Computed values

At the r2SCAN with HSE06 band edges level, Br on Te's site in RuTe2 in Pa-3 shows a transition level ε(0/1+) measured from the VBM of 0.73 eV and a transition level ε(0/1+) measured down from the CBM of 0.01 eV.